Simulation summary

Within r2SCAN meta-GGA, Sc2B3C (Pmm2) is found to have an ε″ (interband, 0.5 eV) of 30, an ε″ (interband, 0.75 eV) of 8.1, an ε″ (interband, 1 eV) of 5.6, an ε″ (interband, 1.25 eV) of 5.7, an ε″ (interband, 1.5 eV) of 6.7 and an ε″ (interband, 2 eV) of 10.

Within r2SCAN meta-GGA, Pd4BiSe (Imma) is found to have an ε″ (interband, 3 eV) of 13 and an ε″ (interband, 5 eV) of 6.8.

Within r2SCAN+rVV10, Sb2AsSe (Cm) is found to have an ε″ (interband, 0.5 eV) of 43, an ε″ (interband, 0.75 eV) of 42, an ε″ (interband, 1 eV) of 37, an ε″ (interband, 1.25 eV) of 39, an ε″ (interband, 1.5 eV) of 32 and an ε″ (interband, 2 eV) of 29.

ZrPd3In2 (P-3m1) was studied in r2SCAN meta-GGA, where its ε″ (interband, 3 eV) equals 13 and its ε″ (interband, 5 eV) equals 9.6.

TaCr2 (Fd-3m) was studied in r2SCAN meta-GGA, where its ε″ (interband, 3 eV) equals 20 and its ε″ (interband, 5 eV) equals 11.

Within r2SCAN meta-GGA, CaScZn2 (P4/mmm) is found to have an ε″ (interband, 0.5 eV) of 19, an ε″ (interband, 0.75 eV) of 22, an ε″ (interband, 1 eV) of 22, an ε″ (interband, 1.25 eV) of 26, an ε″ (interband, 1.5 eV) of 17 and an ε″ (interband, 2 eV) of 12.

Within r2SCAN meta-GGA, YZr2Zn2 (Cmcm) is found to have an ε″ (interband, 3 eV) of 15 and an ε″ (interband, 5 eV) of 6.5.

Y2PdPt2 (P4/mbm) was studied in r2SCAN meta-GGA, where its ε″ (interband, 3 eV) equals 13 and its ε″ (interband, 5 eV) equals 7.7.

Within r2SCAN meta-GGA, Pd8Bi (I4/mmm) is found to have an ε″ (interband, 0.5 eV) of 114, an ε″ (interband, 0.75 eV) of 80, an ε″ (interband, 1 eV) of 53, an ε″ (interband, 1.25 eV) of 35, an ε″ (interband, 1.5 eV) of 29 and an ε″ (interband, 2 eV) of 19.

Ca2NiCu3Sn4 (P-4m2) was studied in r2SCAN meta-GGA, where its ε″ (interband, 3 eV) equals 11 and its ε″ (interband, 5 eV) equals 7.0.

SrAg3Ge2 (C2/m) was studied in r2SCAN meta-GGA, where its ε″ (interband, 3 eV) equals 9.8 and its ε″ (interband, 5 eV) equals 6.8.

Ca3PdSn3Ge2 (P-62m) was studied in r2SCAN meta-GGA, where its ε″ (interband, 0.5 eV) equals 49, its ε″ (interband, 0.75 eV) equals 24, its ε″ (interband, 1 eV) equals 21, its ε″ (interband, 1.25 eV) equals 27, its ε″ (interband, 1.5 eV) equals 28 and its ε″ (interband, 2 eV) equals 21.

Ba4IrAg2 (C2/m) was studied in r2SCAN meta-GGA, where its ε″ (interband, 3 eV) equals 8.4 and its ε″ (interband, 5 eV) equals 2.4.

Within r2SCAN meta-GGA, TbGa6 (P4/nbm) is found to have an ε″ (interband, 3 eV) of 29 and an ε″ (interband, 5 eV) of 6.3.

Pd2Pt6Zn (P4_2/mnm) was studied in r2SCAN meta-GGA, where its ε″ (interband, 0.5 eV) equals 168, its ε″ (interband, 0.75 eV) equals 89, its ε″ (interband, 1 eV) equals 55, its ε″ (interband, 1.25 eV) equals 37, its ε″ (interband, 1.5 eV) equals 30 and its ε″ (interband, 2 eV) equals 19.

ordered Hf0.8Zr0.2Rh (P4/mmm) was studied in r2SCAN meta-GGA, where its ε″ (interband, 0.5 eV) equals 123, its ε″ (interband, 0.75 eV) equals 39, its ε″ (interband, 1 eV) equals 20, its ε″ (interband, 1.25 eV) equals 12, its ε″ (interband, 1.5 eV) equals 11 and its ε″ (interband, 2 eV) equals 9.0.

Within r2SCAN meta-GGA, Mg8RhIn2 (Immm) is found to have an ε″ (interband, 3 eV) of 11 and an ε″ (interband, 5 eV) of 2.5.

TmIrSn (P-62m) was studied in r2SCAN meta-GGA, where its ε″ (interband, 3 eV) equals 17 and its ε″ (interband, 5 eV) equals 10.

Sr2PdAlO6 (I4/m) was studied in r2SCAN meta-GGA, where its ε″ (interband, 0.5 eV) equals 1.8, its ε″ (interband, 0.75 eV) equals 1.4, its ε″ (interband, 1 eV) equals 1.3, its ε″ (interband, 1.25 eV) equals 0.91, its ε″ (interband, 1.5 eV) equals 0.90 and its ε″ (interband, 2 eV) equals 1.3.

Ni3IrTe8 (C2/m) was studied in r2SCAN+rVV10, where its ε″ (interband, 3 eV) equals 9.9 and its ε″ (interband, 5 eV) equals 6.2.

Within r2SCAN meta-GGA, La2Ni4CuP3 (P-4m2) is found to have an ε″ (interband, 3 eV) of 11 and an ε″ (interband, 5 eV) of 8.9.

Within r2SCAN meta-GGA, SrAlSi (P-6m2) is found to have an ε″ (interband, 0.5 eV) of 2.9, an ε″ (interband, 0.75 eV) of 3.2, an ε″ (interband, 1 eV) of 18, an ε″ (interband, 1.25 eV) of 8.3, an ε″ (interband, 1.5 eV) of 5.2 and an ε″ (interband, 2 eV) of 5.4.

Ca2Cu4GaSn3 (P-4m2) was studied in r2SCAN meta-GGA, where its ε″ (interband, 3 eV) equals 9.4 and its ε″ (interband, 5 eV) equals 5.9.

Within r2SCAN meta-GGA, Y2MgIn9 (P4/mmm) is found to have an ε″ (interband, 0.5 eV) of 116, an ε″ (interband, 0.75 eV) of 71, an ε″ (interband, 1 eV) of 56, an ε″ (interband, 1.25 eV) of 50, an ε″ (interband, 1.5 eV) of 47 and an ε″ (interband, 2 eV) of 23.